* AlAsIn5NSb4 in #6: r2SCAN meta-GGA energy of mixing from In5AlAs2Sb4 and In5AlN2Sb4 in the Pm structure 19.61 meV/atom
* C5GeSi8Sn2 in #156: GFN1-xTB (tight binding) (remark: doubtful: the cell and its end members may not have kept one structure) energy of mixing from Si4Ge3Sn and Si4C3Sn in the P3m1 structure 122.7 meV/atom
* ZrTi2N3 in I4/mmm, (110) surface, 4.4 Å film: DFT-LDA work function 2.8 eV
* HfS16Sn3Zr4 in #12: PET-MAD-S 1.6+D3(BJ) (machine-learned potential) volume 23 Å³ per atom
* GaIn2P3 in #119, (100) facet, 4.0 Å film: RPBE ionization potential 5.3 eV
* MoReS4, sheet: DFT (PBE) work function 4.5 eV
* Al3As2Sb in #44, (100) facet, 6.2 Å film: DFT (PBEsol) (remark: doubtful: the gap is so narrow that the bands may be crossed or inverted) calculated smallest direct gap 0.345 eV
* NiSi2Ti in #31, (100) facet, 3.8 Å film: r2SCAN+rVV10 work function 4.6 eV